First-principles data

transition-state theory on r2SCAN+rVV10 gives the reaction O-H* + AlMe3 → O-AlMe2* + CH4 (first ligand exchange) on Si0.5Ge0.5(100), with OH on each dimer's Si and H on its Ge, on alternate sides of the row (1.22 nm² cell) (remark: this method missed its lab check on barriers; one random arrangement of the alloy) a log10 of the rate constant of crossing the barrier in s⁻¹ (from the adsorbed state, 100 °C) of 6.9, a log10 of the rate constant of crossing the barrier in s⁻¹ (from the adsorbed state, 200 °C) of 8.3, a log10 of the rate constant of crossing the barrier in s⁻¹ (from the adsorbed state, 300 °C) of 9.1 and a log10 of the rate constant of crossing the barrier in s⁻¹ (from the adsorbed state, 400 °C) of 9.8.

DFT-HSE06 predicts that V_O + N near the interface of a-La2O3 on a-HfO2 (d_int = 0.5 Å (in a-HfO2, from interface #1)) (remark: one site in one model; a lower structure may be missing; includes a wider rearrangement of the stack; not checked against measurements) has a binding energy (positive if bound) relative to a free N atom (charge +2 before and after) of 2.06 eV and a binding energy (positive if bound) relative to a free N atom (Fermi level at the VBM of amorphous La2O3) of 7.48 eV.

ωB97X-D3(BJ) predicts that an intermediate in the gas-phase exchange of ligands between WO2Cl2 and BBr3 to give WO2BrCl and BBr2Cl (singlet, whose only reacting bonds are the old W-Cl and the new W-Br, off the path) has an entropy at 298 K and 1 bar relative to the separated reactants of -170.8 J/(mol K), a W-Br distance (additional bond between the two reactants) of 3.12 Å, a W-Br Mayer bond order (additional bond between the two reactants) of 0.21, a O-B distance (additional bond between the two reactants) of 1.34 Å, a O-B Mayer bond order (additional bond between the two reactants) of 1.39 and a total Hirshfeld charge on the first reactant's atoms of -0.05 e.

HSE06+rVV10 on r2SCAN+rVV10 geometries predicts that a single zirconium atom on free-standing graphene with a V2(555-777) defect (remark: the same calculation in r2SCAN+rVV10 missed its lab check; a lower state that displaces an atom of the sheet isn't counted) has a binding energy (at its deepest site, against the free atom, positive if bound) of 4.72 eV and an energy relative to an adatom on the pristine sheet (at its deepest site) of -2.72 eV.

r2SCAN molecular dynamics predicts that a PKA on the O sublattice of hafnium oxide (HfO2) (baddeleyite-type P2_1/c (a < b < c, β = 99°), 3-fold coordinated by Hf, 192 atoms, T = 0 K, PKA direction [0.56 1 0.7], 55° from the direction toward a bonded neighbour, passing 0.8 Å from the O atom 2.7 Å ahead) (remark: this method missed its lab check in oxides; from the kinematics of one head-on collision with a free atom) has a minimum H ion energy to give the threshold recoil (for any lasting damage) of 153 eV, a minimum He ion energy to give the threshold recoil (for any lasting damage) of 53.4 eV, a minimum B ion energy to give the threshold recoil (for any lasting damage) of 35.5 eV, a minimum F ion energy to give the threshold recoil (for any lasting damage) of 34.5 eV, a minimum Ar ion energy to give the threshold recoil (for any lasting damage) of 41.9 eV and a minimum As ion energy to give the threshold recoil (for any lasting damage) of 59.0 eV.

LAK ΔSCF on r2SCAN geometries predicts that a Zn atom (neighbours O at 1.89, 1.99 and 2.05 Å; H at 1.64 Å; nearest metal In at 3.00 Å; 1.64 Å from the defect) at an O vacancy holding two H (charge 0; as two H on metals; the missing O was bonded to 3 In and 1 Zn; nearest metals In at 2.2 Å, Zn at 2.2 Å, In at 2.3 Å, In at 2.5 Å and Ga at 3.2 Å) in amorphous In-Ga-Zn oxide (In:Ga:Zn = 4:1:1) (remark: not checked against measurements; a learned potential made the glass) has a core-level Zn 2p binding-energy shift (relative to its element's mean in the defect-free film) of -0.46 eV.

harmonic transition-state theory on RPBE//rev-vdW-DF2 predicts that the reaction Co(iPr-amd)2* → Co(iPr-amd)* + iPr-amd* on Co/Si-terminated CoSi(100) precovered with 5.1 Cl per nm² (1.56 nm² cell, iPr-amd: N,N'-diisopropylacetamidinate) (remark: the surface itself rearranges; the layer rearranges into a higher form than its reference, and a lower one may exist; a lower path may have been missed; no saddle was found on the path; may be too fast, as any rise to the separated fragments isn't counted; may be bound too weakly, as this method favours another spin) has a log10 of the reaction probability per collision from the gas (300 °C, if the layer doesn't block it) of -59.7.

CCSD(T)//ωB97X-D3(BJ) gives the gas-phase dissociation ZrCp(NMe2) → ZrCp + NMe2 (remark: not checked against measurements; a ground state's spin is unsure) a bond dissociation energy at 0 K of 4.00 eV.